First-principles data

With r²SCAN+rVV10, we obtain for a freestanding (101)-oriented nonpolar Pbcn ZrO2 thin film with a thickness of 8 cation layers (bare slab, Miller indices for a 5.0 × 5.6 × 5.2 Å cell) (remark: this method missed its lab check; the Pbcn crystal isn't quite a minimum; the film left that phase as it relaxed, and what it became depends on the search) a change from the bulk in the spacing between cation layers 1 and 2 (counted from the surface, mean of both faces) of -46.8 %, a change from the bulk in the spacing between cation layers 2 and 3 (counted from the surface, mean of both faces) of 43.8 %, a change from the bulk in the spacing between cation layers 3 and 4 (counted from the surface, mean of both faces) of -39.8 % and a change from the bulk in the spacing between cation layers 4 and 5 (counted from the surface, mean of both faces) of 39.6 %.